- Ni₅Cu (P6̄m2): r²SCAN atomic volume 10.7 A^3/atom